nitrogen dioxide (space group P-1), at 4.5 GPa by rVV10 (remark: doubtful) → m_e* 1.82 m0
SnZnBeGeP4 (space group Aem2) by vdW-DF2 → m_e* 0.26 m0
ordered Al0.5Ga0.5N (space group P3m1) by LDA → m_e* 0.26 m0
lanthanum zirconate (space group Fd-3m), +2% biaxial strain in the (001) plane by LDA → m_e* 0.87 m0